First-principles data

crystal; space group; method; bulk modulus [GPa]
AlC3NH8Cl2; P-1, triclinic; r2SCAN+rVV10; 11